Calculated properties

* RuCo (R-3m), (11-20) surface, 6.5 Å film: PBEsol (remark: not the ground state; doubtful) net moment 0.72 μB per atom
* Al2MnCu(110) slab (P4/mmm, no. 123), d_slab = 4.0 Å: PBEsol net moment 0.78 μB per atom
* SmScCo4 (F-43m, no. 216): r2SCAN net moment 1.68 μB per atom
* FeNiO2 (P4/mmm, no. 123): PBE net moment 1.50 μB per atom
* MnFe(110) slab (Pm-3m, no. 221), d_slab = 5.9 Å: PBEsol net moment 1.67 μB per atom
* MnNiS2(10-10) slab (R-3m, no. 166), d_slab = 4.8 Å: LDA net moment 0.35 μB per atom
* MnSb (P63/mmc), (10-10) surface, 10.3 Å film: PBEsol net moment 1.60 μB per atom
* CdMnTe2 (P3m1), (11-20) surface, 4.5 Å film: PBEsol (remark: not the ground state) net moment 1.25 μB per atom
* CoNi3(0001) slab (P6_3/mmc, no. 194), d_slab = 4.0 Å: LDA net moment 0.90 μB per atom
* CoCuAl(110) slab (F-43m, no. 216), d_slab = 5.8 Å: PBEsol (remark: doubtful) net moment 0.24 μB per atom
* VNbO4 (Imm2, no. 44): PBEsol net moment 0.33 μB per atom
* TiVP2S6 (C2, no. 5), nanosheet, N = 2 layers: PBE+D3(BJ) (remark: doubtful) net moment 0.10 μB per atom